At the r²SCAN+rVV10 level, a bilayer of GaSe-type In2SSe (S-In-In-Se from the bottom) on GaSe-type In2SSe (Se-In-In-S from the bottom) midway between AbbA BaaB and AbbA CbbC stacking (stacking written from the bottom layer up, anion sites capitalized) (remark: not checked against measurements) shows an energy relative to AbbA BaaB stacking of 24.47 meV per unit cell and a van der Waals gap (distance between facing atomic planes) of 3.133 Å.
At the r2SCAN level, P substituting for Ti at the coincidence interface of C54 TiSi2(001) with Ta-terminated WC-type TaN(0001) (one solute atom per 1.38 nm², matched at 7:19 surface cells, rotated by 4.2°, TaN strained by -1.2% and -1.8%, with a the shortest axis and c the longest) (remark: this method missed its lab check; an idealized interface, with no sites tried inside the TaN; the host has moments that may be an artifact; may depend strongly on the coverage; the conductor would break within itself first) shows an effect of solute on work of separation, per solute atom, Rice-Wang (positive = cohesion-enhancing, negative = embrittling), TaN-side fracture surface carrying the solute of -2.23 eV and a change in Griffith work of interfacial separation due to the solute, per unit area, solute on the TaN free surface after cleavage of -0.26 J/m².